PBEsol gives Si: the Si(001) surface with 2 B and 4 H added, structure 7fece4 an energy relative to the starting structure of -4.51 eV.